Calculated properties

* Na3MnH6 (space group R-3), -2.4% biaxial strain in the (11-20) plane: r2SCAN (remark: without LO-TO splitting) highest zone-center phonon 1820 cm-1
* InBrCl2 (space group P1): HSE06+D3 volume 29 Å³/atom
* hexagonal gallium ferrite (FeGaO3) (space group No. 194): LDA (remark: not the ground state) largest spin moment on one atom 3.859 μB [observed: FeGaO3 (Pc2_1n, Pna21): ordered moment 4.5 μB (for Fe, Fe2 site)]
* Pt5InAs (space group P4/mmm): PET-MAD-S 1.6 (machine-learned potential) formation energy -0.4 eV/atom
* cubic calcium hexafluoroplumbate (CaPbF6) (space group No. 225), at 2 GPa: r2SCAN (remark: without LO-TO splitting) highest zone-center phonon 607 cm-1
* hexagonal YRbO2 (space group No. 194): PBEsol shear modulus (Hill average) 49.03 GPa, Young's modulus (Hill average) 123.9 GPa, elastic constant C11 192.8 GPa, elastic constant C12 57.83 GPa, elastic constant C13 34.74 GPa
* tetragonal B3N2As (space group No. 119), -1.2% uniaxial strain along [001]: GLLB-SC theoretical band gap 1.5 eV
* Ba2Te2Se3S (space group Fmm2): r2SCAN formation energy -1.2 eV/atom